DFT results

* ordered InP0.25Sb0.75 in P-4m2: GGA-PBEsol Hill-averaged shear modulus GH 22.51 GPa, Hill Young's modulus EH 58.23 GPa, elastic modulus C11 81.70 GPa, elastic modulus C12 22.80 GPa, elastic modulus C13 36.85 GPa, elastic modulus C33 66.64 GPa